Computed values

| compound | system | method | remark | s-projected atomic spin population (PAW sphere) [electrons] | p contribution to the atom's net spin in its projector augmented-wave (PAW) sphere [electrons] |
|---|---|---|---|---|---|
| amorphous-phase InGaZnO4 | O atom (neighbours Ga at 1.82 Å (which has 4 O), Zn at 2.01 Å (4 O), In at 2.06 Å (4 O); 2.95 Å from the defect) at an O vacancy (charge +1; the missing O was bonded to 3 In and 1 Ga; nearest metals In at 2.1 Å, In at 2.2 Å, In at 2.3 Å, Ga at 2.3 Å and Ga at 3.3 Å) | HSE06 on r2SCAN geometries | a learned potential made the glass; it may ionize in a larger cell; this form is never the stable one in HSE06 | 0.004 | 0.039 |